First-principles data

Formula & System & Theory & Remark & Result \\
\hline
freestanding (101)-oriented ZrO$_{2}$ thin film 6 cation layers thick, cut from the ferroelectric orthorhombic Pca2_1 phase & P along c, 1 F⁻ adsorbed on the P+ surface and 1 F substituting for O on the P− surface per 37 Å² & PBEsol on r²SCAN+rVV10 geometries & not checked against measurements; the bare film is only metastable & energy change from the bare film (per pair of charges put on the faces, taking up HF and giving off H2O, negative if favorable) -3.448 eV \\
freestanding (101)-oriented Hf$_{0.5}$Zr$_{0.5}$O$_{2}$ thin film 8 cation layers thick, cut from the ferroelectric orthorhombic Pca2_1 phase & polar axis ∥ c, Hf–Zr alternating planes, -3% biaxial strain, 1(OH⁻ on +P face + H⁺ on −P face) per 35 Å² & one-shot HSE06 on r²SCAN+rVV10 orbitals and geometries & not checked against measurements; the bare film is only metastable & energy change from the bare film (per pair of charges put on the faces, taking up H2O, negative if favorable) -3.347 eV \\
isolated slab with 5 metal-atom layers built from bulk non-polar Pbcn HfO$_{2}$ in the (111) orientation & indexing cell 4.9 Å × 5.7 Å × 5.2 Å, HF uptake of 1 per 48 Å² per side & PBEsol on r²SCAN+rVV10 geometries & not checked against measurements; the bare film is only metastable; it may have no barrier to the lower form; only metastable & energy change from the bare film (per HF taken up, negative if favorable) -2.429 eV \\